Computed values

LAK gives NbSiC2 (P63mc) (remark: doubtful: it includes the strain energy of another functional's geometry) an enthalpy of formation of 0.07 eV per atom.
PBEsol gives Na₄IF₃ (Pm3̄m, no. 221) a bulk elastic modulus of 27 GPa.
PET-OMAD-S (machine-learned potential) gives half-Heusler TiPtGe a cell volume per atom of 17.3 Å3/atom.
PBEsol predicts that Li3Sb (Fm-3m) has a static k value of 21.0.
PBEsol gives TaIrCo₂ (P4/mmm, no. 123) (remark: without LO-TO splitting) a highest optical phonon frequency at Γ of 244 cm^-1.
PBEsol predicts that Hf₃SiN₄ (Pm3̄m, no. 221) (remark: without LO-TO splitting) has a highest optical phonon frequency at Γ of 524 cm^-1.
PBEsol predicts that TaMo (Pm3̄m, no. 221) (using the WMo cell parameters) has a nearest-neighbor distance averaged over all atoms of 2.720 angstrom and a Ta-site bond length averaged over the 8 nearest neighbours of 2.720 angstrom.
PBEsol gives body-centered cubic tantalum (biaxially strained by +1% in the (001) plane, cell otherwise fixed) a phonon-limited in-plane resistivity ρ_ab at room temperature of 13.62 μΩ·cm, a ρ_ph(300 K) along c of 13.34 μΩ·cm, a total EPC strength λ of 0.974 and a mean free path of electrons at room temperature of 3.479 nm. In experiments on unstrained Ta (Im-3m), the resistivity is 13.5 μΩ cm (bulk) and the electron–phonon coupling constant is 0.68 (tunnelling). In experiments on unstrained Ta (bcc, Im-3m), the resistivity is 12.3 μΩ cm.
PBEsol gives Sr₂HgN₂ (I4/mmm, no. 139) a crystal density of 6.794 g/cm3, a nearest-neighbor distance averaged over all atoms of 2.217 angstrom, a lattice constant a of 3.832 angstrom, a lattice constant c of 13.44 angstrom and a Hg-site bond length averaged over the 2 nearest neighbours of 2.047 angstrom.
PBEsol predicts that zinc germanium nitride (R3̄m, no. 166) ((0001) in-plane biaxial strain of -2.4%) has an elastic tensor component C33 of 476.8 GPa, an elastic tensor component C44 of 62.81 GPa, a strain energy of 20.35 meV/atom, a mean in-plane stress (negative in compression) of -14.19 GPa, a polycrystalline Poisson's ratio ν (Hill average) of 0.299 and a longitudinal sound velocity v_l (polycrystalline) of 7.415 km/s.
PBE gives zinc blende boron phosphide ((110) in-plane biaxial strain of +0.75%) a directionally averaged hole effective mass (harmonic mean) of 0.282 m0, a strain energy of 1.427 meV/atom and a mean in-plane stress (negative in compression) of 3.127 GPa.
Stillinger-Weber (force field) gives Hg₂ZnS₃ (P3m1, no. 156) a bulk elastic modulus of 82 GPa.